HSE06 hybrid DFT run on wurtzite GaN (P63mc), Sb on N's site, net spin 1 μB at charge +1 and 0 μB at charge 0 (remark: such barriers missed their lab check, and real ones can be far lower) finished: classical capture barrier from the configuration-coordinate curves (electron capture at charge +1) = 1.24 eV, Marcus capture barrier (electron capture at charge +1) = 1.56 eV, Marcus capture barrier (hole capture at charge 0) = 0.11 eV
HISS run on diamond cubic elemental silicon (Fd-3m, no. 227), Li-vacancy pair (Liᵢ–Va_{Si}), M_tot = 2 μ_B at q = -1, M_tot = 1 μ_B at q = -2 (remark: the spin is unsure; from an extrapolated curve; such barriers missed their lab check, and real ones can be far lower) finished: classical capture barrier from the configuration-coordinate curves (hole capture at charge -2) = 1.91 eV
r2SCAN meta-GGA run on 4H-carborundum (P6₃mc, no. 186), Ir substitutional on Si (Ir_{Si}), Si(h) site, total magnetization 1 μ_B (q = 0) and 2 μ_B (q = -1) (remark: from an extrapolated curve; such barriers missed their lab check, and real ones can be far lower) finished: classical capture barrier from the configuration-coordinate curves (electron capture at charge 0) = 0.12 eV
HSE06 hybrid DFT run on wurtzite aluminium nitride, Ge substitutional on N (Ge_{N}), M_tot = 2 μ_B at q = +3, M_tot = 3 μ_B at q = +2 (remark: one charge is never the lowest (negative U); a lower electronic state was found; one vibration describes it poorly; such barriers missed their lab check, and real ones can be far lower) finished: classical capture barrier from the configuration-coordinate curves (electron capture at charge +3) = 2.37 eV, classical capture barrier from the configuration-coordinate curves (hole capture at charge +2) = 0.00 eV
r2SCAN meta-GGA run on α-quartz SiO2 (P3221), Mg on Si's site next to interstitial H, net spin 0 μB at charge +1 and 1 μB at charge 0, in a metastable form at charge 0 (remark: it has rearranged away from the named sites; one vibration describes it poorly; from an extrapolated curve; such barriers missed their lab check, and real ones can be far lower) finished: classical capture barrier from the configuration-coordinate curves (electron capture at charge +1) = 0.15 eV
r2SCAN meta-GGA run on monoclinic HfO2 (P21/c), interstitial Ir, net spin 0 μB at charge +1 and 1 μB at charge 0 (remark: one charge is never the lowest (negative U); from an extrapolated curve; such barriers missed their lab check, and real ones can be far lower) finished: classical capture barrier from the configuration-coordinate curves (electron capture at charge +1) = 0.18 eV, Marcus capture barrier (electron capture at charge +1) = 0.20 eV
r2SCAN meta-GGA run on monoclinic InGaZnO₄ (indium gallium zinc oxide) (P2/m, no. 10), P substitutional on O (P_{O}), cation-ordered model, O sublattice site surrounded by 2 Ga + 2 Zn at 2.03 Å on average, spin moment 0 μB at charge +1 and 1 μB at charge 0, higher-energy local minimum at charge +1 (remark: one charge is never the lowest (negative U); one vibration describes it poorly; such barriers missed their lab check, and real ones can be far lower) finished: classical capture barrier from the configuration-coordinate curves (electron capture at charge +1) = 0.41 eV, classical capture barrier from the configuration-coordinate curves (hole capture at charge 0) = 0.02 eV
HISS run on monoclinic gallium sesquioxide, oxygen divacancy (Va_{O}–Va_{O}), O sites: CN = 3 to Ga, d_avg = 1.91 Å, and CN = 3 to Ga, d_avg = 1.87 Å, M = 0 μB (q = +2), 1 μB (q = +1) (remark: one charge is never the lowest (negative U); the host also self-traps holes; such barriers missed their lab check, and real ones can be far lower) finished: classical capture barrier from the configuration-coordinate curves (hole capture at charge +1) = 2.03 eV
HSE06 hybrid DFT run on monoclinic ZrO2 (P21/c), interstitial H, net spin 1 μB at charge 0 and 0 μB at charge -1, in a metastable form at charge 0 (remark: one charge is never the lowest (negative U); the host also self-traps holes; such barriers missed their lab check, and real ones can be far lower) finished: classical capture barrier from the configuration-coordinate curves (hole capture at charge -1) = 0.30 eV, Marcus capture barrier (hole capture at charge -1) = 0.09 eV
HSE06 hybrid DFT run on beta-trisilicon tetranitride (P6₃/m, no. 176), vacancy-Ge pair (Va_{N}–Ge_{Si}), N site, CN = 3 (Si), d_avg = 1.74 Å, M = 1 μB (q = -2), 0 μB (q = -3), metastable at q = -2 (remark: it has rearranged away from the named sites; such barriers missed their lab check, and real ones can be far lower) finished: classical capture barrier from the configuration-coordinate curves (electron capture at charge -2) = 0.10 eV, Marcus capture barrier (electron capture at charge -2) = 0.10 eV, Marcus capture barrier (hole capture at charge -3) = 2.16 eV
HSE06 hybrid DFT run on alpha-Al2O3 (R-3c), Sb on Al's site, net spin 0 μB at charge +2 and 1 μB at charge +1 (remark: one charge is never the lowest (negative U); from an extrapolated curve; such barriers missed their lab check, and real ones can be far lower) finished: classical capture barrier from the configuration-coordinate curves (electron capture at charge +2) = 0.50 eV
HSE06 hybrid DFT run on bixbyite diindium trioxide (Ia-3, no. 206), O self-interstitial (Oᵢ), M_tot = 1 μ_B at q = +1, M_tot = 0 μ_B at q = 0 (remark: such barriers missed their lab check, and real ones can be far lower) finished: classical capture barrier from the configuration-coordinate curves (electron capture at charge +1) = 0.00 eV